Computed values

At the optPBE-vdW level, Zr2S (P6_3/mmc) (remark: without LO-TO splitting) shows a highest zone-center phonon of 310 cm-1. According to r2SCAN meta-GGA, Ba3ZnCdSb4 (Cm) has a density of 5.734 g/cm³, a mean distance to the nearest neighbour of 3.061 Å, a lattice constant a of 18.01 Å, a lattice constant b of 4.848 Å, a lattice constant c of 7.739 Å and a β of the conventional cell of 112.6 °. According to MS-B86bl, CBiO3 (R-3m) (remark: doubtful: it includes the strain energy of another functional's geometry) has a formation energy of -1.07 eV/atom. According to r2SCAN meta-GGA, SnNbTi2 (Fm-3m) has a formation energy of -0.30 eV/atom.